DFT results

Calculations on neutral interstitial Ti in ZrTiH2 (Pmmm, #47) (supercell size: 32 atoms, reference: pure elements) with PBE yield an energy of formation of 2.5 eV. With PBE, we obtain for the neutral O vacancy (site 1 of 4) in Cd2MoWO8 (P2, #3) (supercell size: 24 atoms, reference: pure elements) an energy of formation of 3.6 eV. Calculations on the neutral Nb vacancy in NbP (I41md, #109) (supercell size: 36 atoms, chemical potential limit: P-rich) with PET-MAD-S 1.6 (machine-learned potential) yield an energy of formation of 1.1 eV. Calculations on neutral interstitial Cd in wurtzite CdO (supercell size: 36 atoms, chemical potential limit: Cd-rich) with PBEsol yield an energy of formation of 1.2 eV. Calculations on the neutral Na vacancy in O3-type NaCrS2 (R-3m, #166) (supercell size: 28 atoms, reference: pure elements) with PET-OMat-S (machine-learned potential) yield an energy of formation of 1.9 eV. With MACE-MPA-0 (machine-learned potential), we obtain for a neutral O vacancy in rutile-type ZrO2 (P42/mnm) (24-atom cell, O-rich) an energy of formation of 6.0 eV. With MACE-MPA-0 (machine-learned potential), we obtain for the neutral Ge vacancy (site 2 of 5) in SiGe7 (Amm2, #38) (supercell size: 32 atoms, chemical potential limit: Si-rich) an energy of formation of 1.9 eV. Calculations on a neutral B vacancy (next to 3 N) in InAlBN3 (Cm) (36-atom cell, from the pure elements) with PBEsol yield an energy of formation of 5.7 eV. With MACE-MPA-0 (machine-learned potential), we obtain for a neutral Al vacancy in InAlO3 (P63/mmc) (30-atom cell, from the pure elements) an energy of formation of 11.2 eV. Calculations on the neutral Te vacancy (next to 4 Ca and 2 Pb) in CaPbTe2 (P4/mmm, #123) (supercell size: 32 atoms, reference: pure elements) with WC (remark: doubtful: it includes the strain energy of another functional's geometry) yield an energy of formation of 3.5 eV. Calculations on a neutral N vacancy (site 2 of 2) in Zr5CN4 (C2/m) (30-atom cell, from the pure elements) with r2SCAN yield an energy of formation of 3.7 eV. With PET-MAD-S 1.6 (machine-learned potential), we obtain for neutral interstitial Si in ScNbSi2 (Pmc21, #26) (supercell size: 32 atoms, reference: pure elements) an energy of formation of 3.9 eV.